optB88-vdW//r2SCAN+rVV10 run on bare Ru(0001), reaction [C5H9O2]* + HfCl4 → Cl* + [C5H9O2]HfCl3* at a full inhibitor layer of pivalic acid (bound by tBuCOOH → C5H9O2* + ½ H2; 3.8 per nm²), less one molecule per cell,, 1.57 nm² cell (remark: not checked against measurements; other bonds change too) finished: reaction energy (from the separated reactants to the adsorbed products) = -2.31 eV